Computed values

We ran MACE-MPA-0 (machine-learned potential) on ordered Mg₀.₅Cd₀.₅S [P3m1] and found that its total energy with respect to the P4̄m2 structure is -0.41 meV atom⁻¹.
When ordered Ga₀.₅Al₀.₅N [I4̄2d] is calculated with RPA@r²SCAN, the total energy with respect to the P4̄m2 structure is -2.84 meV atom⁻¹.